First-principles data

ZrIrPtZn [I-4m2]
functional: HSE06 hybrid DFT
mean atomic volume: 15.8 Å³/atom

PtPdSi4 [P4/mmm], at 15 GPa
functional: OFR2
mean atomic volume: 14.6 Å³/atom

La3ZnCd [Cmcm]
functional: r2SCAN meta-GGA
mean atomic volume: 30.2 Å³/atom

Pt5AlGa [P4/mmm]
functional: HSE06 hybrid DFT
mean atomic volume: 15.5 Å³/atom

SrTe2O6 [R3]
functional: rVV10
mean atomic volume: 15.6 Å³/atom

LiInTe2 [P-3m1]
functional: HSE06 hybrid DFT
mean atomic volume: 26.9 Å³/atom

Ta3Cr [P4/mmm], +2% isotropic strain within the (100) plane
functional: HSE06 hybrid DFT
mean atomic volume: 16.9 Å³/atom

WNb4 [C2/m]
functional: r2SCAN meta-GGA
mean atomic volume: 17.5 Å³/atom